At the RPBE on rescaled r²SCAN geometries level, an isolated 0.63 nm thick (110) slab of Al1 Ru1 [Pm-3m, #221] (at 300 K, for charge transport in the [001] direction in a slab of 3 atomic planes) (remark: not checked against measurements) shows a G$_{ball}$/W (ΔE$_{F}$ = -0.2 eV) of 9.64 G₀/nm, a G$_{ball}$/W (ΔE$_{F}$ = -0.1 eV) of 8.63 G₀/nm, a G$_{ball}$/W (ΔE$_{F}$ = +0.1 eV) of 8.84 G₀/nm and a G$_{ball}$/W (ΔE$_{F}$ = +0.2 eV) of 7.36 G₀/nm.
According to vdW-DF2, SiCl$_{4}$/Co(0001), clean surface (molecularly adsorbed at 1.19 per nm²) (remark: the same calculation in r2SCAN+rVV10 missed its lab check; at best metastable, as a reacted form is lower in r2SCAN+rVV10) has an energy of adsorption, negative when adsorption is favorable of -0.38 eV.
According to r²SCAN with semicore states, an O atom (bonded to 1 In, 1 Ga and 1 Zn at 1.81 to 2.18 Å) in amorphous In-Ga-Zn oxide (In:Ga:Zn = 4:2:3) (defect-free, quenched sample 2) (remark: such values missed their lab check; a learned potential made the glass) has a ¹⁷O QCC (C_Q) of 4.02 MHz.
According to rev-vdW-DF2//r²SCAN+rVV10, the reaction PH2* → PH* + H* (decomposition of an adsorbed fragment; the group's H moves to a surface C atom that is two bonds from its site) at two neighbouring atoms of a step's edge (C-PH2 and bare C) on stepped (0001) surface of 4H-SiC (bilayer step height), all other surface sites capped by H (2.62 nm² supercell) (remark: not checked against measurements) has a reaction energy (negative = exothermic) of -1.06 eV.
According to RPBE on r²SCAN geometries, a knocked-on carbon atom in C [Fd-3m, #227] (PKA coordinated by 4 C, 184-atom supercell, 0 K, recoil direction [0.69 1 -0.38], 54° from the direction to a bonded neighbor, impact parameter 0.8 Å with the C atom 4.3 Å ahead, single trajectory, PKA energy 46.9 eV) (remark: not checked against measurements) has an excess potential energy ΔE$_{pot}$ over the pristine lattice at the trajectory's highest-energy snapshot of 36.69 eV.
At the optB88-vdW//rev-vdW-DF2 level, the dissociation step *SiF(CH$_{3}$)$_{2}$ → *SiFCH$_{3}$ + *CH$_{3}$ on the (110) facet of W (remark: not checked against measurements) shows a ΔE$_{rxn}$ (species adsorbed separately) of -0.32 eV.
At the r²SCAN+rVV10 level, single Na atom on freestanding monolayer h-BN with one N vacancy (landing site for approach from below) (remark: this method missed its lab check) shows a Δz from the sheet mid-plane (positive upward) of -2.30 angstrom.
At the RPBE level, a single Pt adatom on Pt(111) under 3% biaxial compressive strain (remark: not checked against measurements) shows an adatom migration barrier for hopping in the most favorable direction of 0.253 eV.
At the r²SCAN+rVV10 level, a surface Mo atom (bonded to H and 10 Mo, and to C of the adsorbate; level with the adsorbate-free surface's top heavy atom) beside the adsorbed product of the step ZnEt* → Zn* + Et* (earlier: ZnEt2 dissociates at its bond to Et) on bare Mo(110) (coverage 0.89 per nm²) (remark: the product may have lower forms) shows an interatomic distance between bonded Mo and H atoms of 2.09 angstrom, a smallest bond length d(Mo–Mo) of 2.65 angstrom, a longest Mo–Mo bond length of 3.17 angstrom and a Mo(surface)-C(adsorbate) bond distance of 2.45 angstrom.
According to PBE0-D3(BJ)/SMD//B3LYP-D4, aqueous-phase Si–O bond cleavage by H2O, aided by H$_{3}$PO$_{4}$, in the SiO_xN_y model cluster Si(NH$_{2}$)$_{2}$(OH)-OSiH$_{3}$ (3 extra explicit H2O, [etchant] = 1 M, associative pathway) (remark: this method missed its lab check) has a Gibbs energy of the eighth intermediate relative to the separated reactants (adduct, 25 °C) of -18.6 kJ/mol, a Gibbs energy of the ninth transition state relative to the separated reactants (Si-O breaks, 25 °C) of -5.6 kJ/mol and a Gibbs free energy of the product complex relative to the separated reactants at 25 °C of -54.5 kJ/mol.
At the optB88-vdW//rev-vdW-DF2 level, SiClI2 adsorbed on Si-terminated NiSi2(111) (remark: the same calculation in rev-vdW-DF2 missed its lab check) shows an energy of formation from HCl(g), SiH$_{4}$(g), HI(g) and H$_{2}$(g) of -3.50 eV.
At the HSE06//r²SCAN+rVV10 level, hydroxyl-terminated cubic bixbyite In$_{2}$O$_{3}$(111) carrying 3.4 bridging OH groups per nm², after 2.3 OH groups per nm² were each replaced by one Cl (1.78 nm² supercell) shows a highest occupied energy level of the slab with respect to vacuum of -7.77 eV and a LUMO level of the slab relative to vacuum of -4.95 eV.
According to r²SCAN on HSE06 geometries, a missing zinc atom neighboring copper replacing zinc (v$_{\mathrm{Zn}}$–Cu$_{\mathrm{Zn}}$) in wurtzite ZnO (charge -2, spin 1/2, about Cs symmetry, nucleus: Cu with 4 O at 1.82 to 2.08 Å, part of the defect and with the most spin) (remark: transition-metal guests' couplings missed their lab check; much of the isotropic part may be the PAW potential's error; the orbital term is left out, and may be large) has an A$_{iso}$(⁶³Cu) of 68.5 MHz.
According to ωB97X-D3(BJ), the gas-phase silylation RuOF4 + Si2H6 → RuO(SiH3)F3 + SiH3F (remark: a species has a lower, rearranged form) has a 298 K reaction entropy at 1 bar of 17.7 J/(mol K) and a reaction zero-point energy change ΔE$_{ZPE}$ of 1.9 kJ/mol.
According to PBEsol, Ir [Fm-3m, #225] ((001)[100] shear loading, all other σ$_{ij}$ = 0) has a true shear stress at a shear strain of 1.4% of 3.96 GPa, a true shear stress at a shear strain of 3.5% of 9.76 GPa, a true shear stress at a shear strain of 7% of 18.6 GPa and a true shear stress at a shear strain of 10.5% of 25.4 GPa.
According to HSE06 on r²SCAN geometries, an O atom (bonded to 2 In and 1 Ga; 3.70 Å from the defect) at interstitial H (charge +1; as a hydroxyl; nearest metals Ga at 2.4 Å, Zn at 2.4 Å, In at 3.1 Å, Ga at 3.3 Å and Ga at 3.3 Å) in low-density a-InGaZnO$_{4}$ model with ρ = 5.24 g·cm⁻³ (remark: such values missed their lab check; a learned potential made the glass) has a ¹⁷O QCC (C_Q) of 5.20 MHz.